According to harmonic transition-state theory on RPBE//rev-vdW-DF2, the reaction RhCp(CO)2* → RhCp(CO)* + CO* on Rh(111) precovered with 5.7 CO per nm² (1.57 nm² cell) (remark: may be too fast, as any rise to the separated fragments isn't counted) has a log₁₀ of the forward rate constant kf (s⁻¹) at 200 °C of 12.6, a log₁₀ of the forward rate constant kf (s⁻¹) at 300 °C of 12.6, a log₁₀ of the forward rate constant kf (s⁻¹) at 400 °C of 12.6 and a log10(reaction probability per collision from the gas) at 300 °C, site blocking by the layer ignored of 0.0.
At the harmonic transition-state theory on r²SCAN+rVV10//rev-vdW-DF2 level, the reaction Ru(PhEt)(chd)* + O* → Ru(PhEt)* + cyclo[CH(O)CH2CH2CHCHCH]* on Ru(10-11) (PhEt: ethylbenzene, chd: 1,3-cyclohexadiene) (remark: the same calculation in rev-vdW-DF2 missed its lab check on barriers; an adsorbed state has a lower form, perhaps behind a barrier; a lower path, on which other bonds change too, may exist; the path's real top is probably higher; only an estimate, as no saddle converged) shows a log10 of the forward rate constant in s⁻¹ at 200 °C, per site at unit coverages of -33.5, a log10 of the forward rate constant in s⁻¹ at 300 °C, per site at unit coverages of -25.2 and a log10 of the forward rate constant in s⁻¹ at 400 °C, per site at unit coverages of -19.4.
According to harmonic transition-state theory on RPBE//rev-vdW-DF2, the reaction AlH(hfac)* → Al(hfac)* + H* on Ir(111) (hfac: hexafluoroacetylacetonate) (remark: a bond is so stretched that an adsorbate may be little more than its pieces; no saddle was found on the path) has a log₁₀ of the forward rate constant kf (s⁻¹) at 200 °C of 11.7, a log₁₀ of the forward rate constant kf (s⁻¹) at 300 °C of 12.0 and a log₁₀ of the forward rate constant kf (s⁻¹) at 400 °C of 12.3.